tetragonal Co3Pt4Ni in I4/mmm, no. 139 was studied in EV93, where its calculated band gap equals 0.00 eV.

Within r2SCAN, Ta on the W site in monoclinic HfWO5 in Cc, no. 9 (site fraction 1/4) (remark: doubtful) is found to have a substitution energy of -0.89 eV.

Within r2SCAN+rVV10, tetragonal Ca2AsH in P4/nmm, no. 129 is found to have a calculated band gap of 1.16 eV.

A neutral Bi vacancy in monoclinic Sr2Bi2O5 in P21/c, no. 14 (36 atoms per supercell, pure elements as reference) was studied in WC (remark: doubtful: it includes the strain energy of another functional's geometry), where its defect formation energy equals 5.36 eV.

Within optB88-vdW, a neutral Y vacancy in hexagonal Y3PtAl3Si2 in P-62m, no. 189 (27 atoms per supercell, pure elements as reference) (remark: doubtful: it includes the strain energy of another functional's geometry) is found to have a defect formation energy of 2.53 eV.

Within LDA, the (11-20) rhombohedral InGa3N2As2 surface in R3m, no. 160 (3.6 Å thick film) is found to have an electron affinity of 3.91 eV.

Lu on the Ti site in rutile TiO2 (site fraction 1/8) was studied in HSE06 (remark: doubtful: it includes the strain energy of another functional's geometry), where its substitution energy equals 2.62 eV.

Within MACE-MPA-0 (machine-learned potential), tetragonal TaPt in P4/nmm, no. 129 (remark: without LO-TO splitting) is found to have a top optical phonon of 143 cm⁻¹.

rhombohedral Y2VRh3 in R-3m, no. 166 was studied in LDA, where its density of states within about 0.4 eV of the Fermi level equals 0.650 states/eV per atom.

The (100) surface of LaPtGa3 in I4mm (10.8 Å film) was studied in HSE06, where its calculated band gap equals 0.00 eV.

The (001) surface of Ta5WMo6 in Immm (13.5 Å film) was studied in HISS, where its density of states within about 0.2 eV of the Fermi level equals 0.633 states/eV per atom.

Within r2SCAN, the (001) surface of TiAs in P213 (5.0 Å film) is found to have a mean distance to the nearest neighbour of 2.602 Å, a distance between the film's outermost nuclei of 3.262 Å and a shortest distance between two atoms of 2.602 Å.